Crystal	Theory	Remark	Energy of substitutional Ag relative to the lowest-energy Ag configuration there [eV]	Energy difference between the substitutional Ag–vacancy pair on Ir sites and the most stable state of Ag there [eV]
Ag diffusion in bulk fcc Ir	RPBE	the same calculation in r2SCAN missed its lab check	0.00	1.36